Calculated properties

CaSb₂Te₄ in R-3m, No. 166 by HSE06 → computed least direct gap 0.87 eV
LaAsOS₂ in P4/nmm, No. 129 by HSE06 → computed least direct gap 0.81 eV, computed band gap with spin-orbit coupling 0.74 eV
Ga2SiSe in Pna21 by HSE06 → computed least direct gap 1.54 eV, computed band gap with spin-orbit coupling 1.45 eV
Sr₃GaAlP₄ in C2, No. 5 by HSE06 → computed least direct gap 1.92 eV, computed band gap with spin-orbit coupling 1.92 eV